Computed values

- amorphous form of InGaZnO₄, Zn atom (bonded to 4 O; to 5 O without the defect; 1.80 Å from the defect) at an O vacancy (charge 0; the missing O was bonded to 1 In and 3 Zn; nearest metals In at 1.6 Å, Zn at 1.8 Å, Zn at 2.2 Å, Zn at 2.6 Å and In at 3.2 Å): r²SCAN (remark: such values missed their lab check; a learned potential made the glass) quadrupole coupling C_Q of ⁶⁷Zn -12.3 MHz, field-gradient asymmetry η 0.82